{"formula": "YScO₃", "sg": "P6₃cm", "xc": "r²SCAN", "elastic stiffness C11 [GPa]": 250, "elastic stiffness C12 [GPa]": 125, "elastic stiffness C13 [GPa]": 107, "elastic stiffness C33 [GPa]": 280, "elastic stiffness C44 [GPa]": 87.4}